- C4H12CuN10O8 in P21/c: r²SCAN+rVV10 density of states effective mass for electrons 8.3 m_e, effective density of states in the conduction band at room temperature 6e+20 cm^-3, ΔE to next CB (same spin) 0.00 eV, energy distance to the bottom of the conduction band of opposite spin 0.01 eV, hole effective mass m_h* 15 m_e, density of states effective mass of holes 9.0 m_e
- monoclinic Ca2RuNbO6 in P2_1/m: DFT (r2SCAN) number of electrons in occupied 4d states per Ru atom 6.3, ruthenium 4d band centre (filled states only, Fermi level at zero) -2.97 eV, number of electrons in occupied 4d states per Nb atom 2.6, niobium 4d band centre (filled states only, Fermi level at zero) -6.28 eV, number of electrons in occupied 2p states per O atom 5.0, oxygen 2p band centre (filled states only, Fermi level at zero) -4.93 eV
- Na2Sc(CO3)(PO4) in P21/m: DFT (r2SCAN) EFG tensor eigenvalue V_zz for Na -1.01 ×10²¹ V/m², asymmetry parameter of the electric field gradient at Na 0.58, size of the Na NMR quadrupolar coupling C_Q 2.55 MHz, position of the highest-frequency peak in the sodium NQR spectrum 1.35 MHz, EFG tensor eigenvalue V_zz for Sc 1.70 ×10²¹ V/m², asymmetry parameter of the electric field gradient at Sc 0.60
- trigonal LiCaBiF6 in P-31c: DFT (r2SCAN) E_above_hull 79 meV/atom, cohesive energy 4.45 eV atom⁻¹, density ρ 4.77 g/cc, spin-orbit-corrected formation energy per atom -3.134 eV atom⁻¹
- monoclinic ScPaI6 in C2/m: r²SCAN+rVV10 shifted to the HSE06 gap computed offset of the absorption onset above the band gap 0.12 eV, direct-transition absorption onset at α = 10 × 10⁴ cm⁻¹ 1.09 eV, α at 589 nm (direct transitions only) 1.9 per μm, photovoltaic efficiency limit of a 0.5 μm film from direct optical transitions 26.3 %
- hexagonal Sc3IrPd2Sn3 in P-62m: DFT (r2SCAN) CIELAB lightness L* 78, a* value -4, color parameter b* 10, CIE 1976 a,b chroma 11
- Li3Ir2H9 in P63/mmc: DFT (r2SCAN) average QTAIM charge of Li 0.91 e, average QTAIM charge of Ir -0.07 e, average QTAIM charge of H -0.29 e
- monoclinic NaPbVO5 in C2/c: r²SCAN+SOC valence-band spin splitting 0.00 meV, valence-band linear Rashba/Dresselhaus spin-splitting coefficient 0.00 eV Å, spin splitting Δ_CB 0.00 meV, conduction band spin splitting parameter α_c 0.00 eV Å